Simulation summary

monoclinic Sc<sub>2</sub>O<sub>2</sub>Te in #15 by HSE06 -> theoretical least direct gap 2.29 eV
monoclinic InGaO<sub>3</sub> in #12 by HSE06 -> theoretical least direct gap 3.47 eV, theoretical band gap with spin-orbit coupling 3.42 eV; vs lab value: band gap = 3.3 eV (β-Ga2O3 type, approximate)